DFT results

W4S5Se3 in P3m1, -1% biaxial strain in the (0001) plane | r²SCAN | electron effective mass 0.59 m0
BaSrZr2O6 in Cmcm | mBJ | electron effective mass 0.69 m0
Sc₂Al₃B₃N₈ in Pm, #6 | mBJ | electron effective mass 1.72 m0
Li₂SrTa₂O₇ in I4/mmm, #139 | LAK | electron effective mass 0.47 m0